Computed values

## Sc2ZnN (space group P6_3/mmc, no. 194), wavelength: 633, thickness: 10
DFT-PBEsol results
a* value: -5
CIELAB b*: 1
C* (CIE L*C*h): 5
integrated solar absorptance A_sol of an optically flat surface: 45 %
visible light transmittance of a film 10 nm thick: 44 %
width of the photon-energy range with indefinite permittivity: 0.00 eV

## cubic BaFeO3 (space group Pm-3m), wavelength: 633, thickness: 10
r2SCAN+U results
a* value: 11
CIELAB b*: -16
C* (CIE L*C*h): 19
integrated solar absorptance A_sol of an optically flat surface: 64 %
visible light transmittance of a film 10 nm thick: 59 %
width of the photon-energy range with indefinite permittivity: 0.00 eV